{"compound": "BaZn11", "space_group": "I41/amd", "method": "r2SCAN", "lowest antisite pair formation energy [eV]": 3.42}
{"compound": "trigonal HgGeTe", "space_group": "P3m1, #156", "method": "r2SCAN+rVV10", "lowest antisite pair formation energy [eV]": 0.51}
{"compound": "NaLaSb", "space_group": "P63/mmc", "method": "r2SCAN", "lowest antisite pair formation energy [eV]": 0.33}
{"compound": "rhombohedral MnPd₂Al₄", "space_group": "R3̄m, #166", "system": "elements: metals", "method": "r2SCAN", "lowest antisite pair formation energy [eV]": 0.38}
{"compound": "Zr3PdC", "space_group": "Cmcm", "method": "r2SCAN", "lowest antisite pair formation energy [eV]": 3.27}
{"compound": "monoclinic Fe₃Sn₄", "space_group": "C2/m, #12", "method": "r2SCAN", "lowest antisite pair formation energy [eV]": 1.36}
{"compound": "orthorhombic CaHfS₃", "space_group": "Pnma, #62", "method": "r2SCAN+rVV10", "lowest antisite pair formation energy [eV]": 1.54}
{"compound": "hexagonal Dy₅Tl₄", "space_group": "P6₃/mcm, #193", "method": "r2SCAN", "lowest antisite pair formation energy [eV]": 1.55}
{"compound": "hexagonal Ti₅Si₃", "space_group": "P6₃/mcm, #193", "method": "r2SCAN", "lowest antisite pair formation energy [eV]": 4.47}
{"compound": "orthorhombic CsCdAuS₂", "space_group": "Cmme, #67", "method": "r2SCAN", "lowest antisite pair formation energy [eV]": 1.09}
{"compound": "cubic Co₃ZnN", "space_group": "Pm3̄m, #221", "method": "r2SCAN", "lowest antisite pair formation energy [eV]": 1.31}
{"compound": "tetragonal Dy₄Hg", "space_group": "I4/mmm, #139", "method": "r2SCAN", "lowest antisite pair formation energy [eV]": 1.22}